First-principles data

Ca2 Cu3 Si1(010) surface [Cm, No. 8], terminated by Ca2 Cu3 Si1 over Ca2 Cu3 Si1 by DFT (r2SCAN) => half the trace of the surface stress tensor (tensile positive) 1.3 N/m
Gd2 S5 U1(100) surface [Pnma, No. 62], terminated by half a plane of S over U, from the bulk band edges by DFT (r2SCAN) => ionization potential 3.95 eV
Al1 Ga2 Sb3(100) surface [I-4m2, No. 119], terminated by Al1 Ga2 Sb3 over Al1 Ga2 Sb3, from the bulk band edges by r²SCAN+rVV10 => ionization potential 4.79 eV
YZnPO [R-3m], (10-11) surface, ending in Zn over P and O by DFT (r2SCAN) => surface energy γ 1.13 J m⁻²
Bi2 C4 O6 [C2/m, No. 12] by r²SCAN+rVV10 => single-layer electron affinity 1.96 eV, layer thickness z_max − z_min from atomic coordinates 2.75 Å, center-to-center distance between adjacent layers in the bulk 4.79 Å, d_min (interlayer, atom to atom) 2.90 Å
O8 Si1 Sn6(100) surface [F-43m, No. 216], terminated by 2 O over Sn, from the bulk band edges by DFT (r2SCAN) => ionization potential 5.34 eV
Cu1 La4 O7(20-1) surface [C2/m, No. 12], terminated by O over La, from the bulk band edges by hybrid DFT (HSE06) => EA 1.93 eV
CdIn4As4S [R3m], N on S's site, in the growth that favours it most by r²SCAN+rVV10 with HSE06 band edges => formation energy ΔEf with the Fermi level at the center of the bandgap 2.27 eV
CaNiPt [Imma], (110) surface, ending in half a plane of Ca over NiPt by DFT (r2SCAN) => work function φ 3.23 eV
F6 Sn1 Sr1(100) surface [Fm-3m, No. 225], terminated by F over SrSnF4, from the bulk band edges by DFT (r2SCAN) => ionization potential 10.16 eV
Mg1 O20 V8 [Pm, No. 6] by r²SCAN+U+rVV10 => exfoliation energy per unit area 27.2 meV Å⁻², E_exf per atom 33 meV/atom, ionisation energy of the monolayer 7.04 eV, single-layer electron affinity 6.81 eV
C16H16O5S [P-1, No. 2], substitutional F on the O site, on the 2i (0.1, 0.23, 0.45) site by r²SCAN+rVV10 with HSE06 band edges (remark: further charges may be stable) => zero-phonon energy for electron capture at a centre of charge +1 2.70 eV, lattice reorganization energy λ (e⁻ capture, initial q = +1) 0.33 eV, average phonon energy for electron capture in charge state +1 119 meV, classical activation energy for non-radiative electron capture by a centre of charge +1 4.24 eV, peak emission energy Eem for electron capture at charge +1 (if radiative) 2.37 eV, emission linewidth at 300 K for electron capture by the +1 charge state 0.47 eV
BaAl2Ge0.5Si1.5 [I4/mmm, No. 139], random alloy by DFT (r2SCAN) => average Al–Ge bond length 2.58 Å, average Al–Si bond length 2.54 Å
rhombohedral bismuth triiodide [R-3, No. 148], substitutional Ni on the Bi site by hybrid DFT (HSE06) => (+/0) level relative to the valence band maximum 0.05 eV, donor ionization energy (+/0) 3.04 eV, acceptor ionization energy (0/-) 0.35 eV, (0/-) level's depth below the conduction band minimum 2.73 eV, (-/2-) level relative to the valence band maximum 2.77 eV, (-/2-) level's depth below the conduction band minimum 0.31 eV
Ba1 F2 O7 Si2 Y2 [P-1, No. 2], substitutional La on the Ba site by r²SCAN with HSE06 band edges => number of unpaired electrons in the +1 charge state 0.00, number of unpaired electrons in the 0 charge state 1, number of unpaired electrons in the -1 charge state 0.00, number of unpaired electrons in the -2 charge state 1, number of unpaired electrons in the -3 charge state 0.00
Heusler Co2MnGa, neutral Mn vacancy, Mn-rich chemical potentials by DFT (r2SCAN) (remark: ends as Co on Mn's site beside a vacancy of Co) => formation energy E_f 1.09 eV